DFT results

According to PBE+D3(BJ), HfZrSe2Te2 [Pm] has a minimum first-shell distance around Zr of 2.678 Å and a maximum first-shell bond length around zirconium of 2.899 Å.
According to r2SCAN, Zr5CN4 [C2/m] has a minimum first-shell distance around Zr of 2.272 Å and a maximum first-shell bond length around zirconium of 2.341 Å.
At the r2SCAN level, MgZrO3 [Cm, no. 8] shows a minimum first-shell distance around Zr of 1.988 Å and a maximum first-shell bond length around zirconium of 2.302 Å.
At the PBEsol level, Pb3ZrTi2O9 [Pm, no. 6] shows a minimum first-shell distance around Zr of 1.964 Å and a maximum first-shell bond length around zirconium of 2.109 Å.
According to r2SCAN, ZrTaNb4N6 [C2/m, no. 12] has a minimum first-shell distance around Zr of 2.173 Å and a maximum first-shell bond length around zirconium of 2.259 Å.
According to PBEsol, ZrPt3Si3Ge [Pm, no. 6] has a minimum first-shell distance around Zr of 2.635 Å and a maximum first-shell bond length around zirconium of 3.348 Å.
According to PBE, Zr2N2O [P21/m, no. 11] has a minimum first-shell distance around Zr of 2.020 Å and a maximum first-shell bond length around zirconium of 2.349 Å.
At the PBE level, ZrW2Mo [P2/m] shows a minimum first-shell distance around Zr of 2.780 Å and a maximum first-shell bond length around zirconium of 2.842 Å.
According to PBEsol, Ce3ZrO8 [C2/m, no. 12] has a minimum first-shell distance around Zr of 2.203 Å and a maximum first-shell bond length around zirconium of 2.261 Å.
At the PBE level, HfZr2N3 [P21/m, no. 11] shows a minimum first-shell distance around Zr of 2.289 Å and a maximum first-shell bond length around zirconium of 2.321 Å.